{"formula": "alpha-Al2O3", "sg": "R-3c", "case": "F on O's site next to a vacancy of Al, in its lowest form at each charge", "xc": "HSEsol", "remark": "the supercell may bias an open shell's anisotropy; not checked against measurements", "biaxial strain coefficient of the formation energy, (001) plane, tensile strain positive, charge state q = 0 [meV/%]": -60, "strain sensitivity of the defect formation energy under [100] uniaxial tensile stress, signed minimum over orientations (q = 0) [meV/%]": -39, "rate of change of the formation energy with uniaxial-stress tensile strain along [100], q = 0, highest value over orientations [meV/%]": -3}
{"formula": "baddeleyite-type HfO2", "case": "S-on-O substitution, minimum-energy configuration at every charge state", "xc": "r²SCAN", "remark": "the supercell may bias an open shell's anisotropy; not checked against measurements", "dE_f/dε_∥ ((001) biaxial strain, tension positive, charge state -1, EF = E_VBM) [meV/%]": -310, "first derivative of the defect formation energy with respect to tensile strain, [100] uniaxial stress, q = -1, Fermi level pinned at the top of the valence band [meV/%]": -68}
{"formula": "InGaZnO4", "sg": "#10", "case": "Co-on-Ga substitution, no cation disorder, lowest-energy defect geometry at each charge", "xc": "DD-r2SCAN", "remark": "the supercell may bias an open shell's anisotropy; not checked against measurements", "biaxial strain coefficient of the formation energy, (001) plane, tensile strain positive, charge state q = 0 [meV/%]": -4, "slope of defect formation energy vs. axial tensile strain, uniaxial stress in the [100] direction, q = 0 [meV/%]": 9}